* tetragonal Fe2Ni3Ag [P4/mmm, no. 123]: rev-vdW-DF2 (remark: doubtful: it includes the strain energy of another functional's geometry) formation energy from the elements 0.07 eV atom⁻¹
* orthorhombic MoNi3 [Pmmm, no. 47]: r²SCAN formation energy from the elements 0.04 eV atom⁻¹